| Crystal | Space group | Functional | Share of the lattice thermal conductivity that is tunnelling between modes at 300 K by the Boltzmann equation in r2SCAN [%] | Ratio of the best direction's lattice thermal conductivity to the worst's at 300 K by the Boltzmann equation in r2SCAN | Lattice thermal conductivity in its worst direction at 300 K by the Boltzmann equation in r2SCAN [W/(m K)] | Mean width of the phonons, as a share of their frequency, at 300 K by the Boltzmann equation in r2SCAN [%] | Mean lattice thermal conductivity at 300 K by the Boltzmann equation in r2SCAN [W/(m K)] |
|---|---|---|---|---|---|---|---|
| orthorhombic ScSI | #59 | Boltzmann equation in r²SCAN+rVV10 | 2.61 | 9.60 | 0.70 | 1.89 | 4.18 |